Simulation summary

A neutral Pd vacancy (next to 4 Mn and 8 Pd) in MnCoPd6 (P4/mmm) (32-atom cell, from the pure elements) was studied in PET-OMat-S (machine-learned potential), where its formation energy equals 1.51 eV.

Within HISS, a thin film exposing the (101) face of SrNi4Sn2 (roughly 8 Å in thickness, outermost Ni sites occupied by Cu) is found to have a computed band gap of 0.00 eV.

Within DFT (r2SCAN), a neutral interstitial oxygen atom (O_i) in Ta5WMo6 (Immm) (24-atom cell, chemical potentials of the pure elements) is found to have a formation energy of -1.35 eV.

The (11-20) surface of Y2CuAs2 (P63/mmc) (8.1 Å film) was studied in DFT (LDA), where its work function equals 3.91 eV.

AuAl (Cmcm) was studied in DFT (r2SCAN), where its lattice constant a equals 3.202 Å, its lattice constant b equals 10.36 Å and its lattice constant c equals 4.071 Å.

P substituting for N in a sheet of HfNAt (1 in 8) was studied in hybrid DFT (HSE06), where its computed widest gap near the Fermi level equals 1.743 eV and its computed gap between filled and empty levels equals 1.743 eV.

Within DFT (LDA), a neutral aluminum monovacancy (V_Al) (site 5 of 6) in ordered AlP0.875As0.125 (Amm2) (periodic cell with 32 atoms) is found to have a computed gap between filled and empty levels of 0.000 eV.

The (11-20) surface of YAgOSe (R-3m) (7.9 Å film) was studied in SevenNet-l3i5 (machine-learned potential), where its surface energy equals 0.44 J/m2.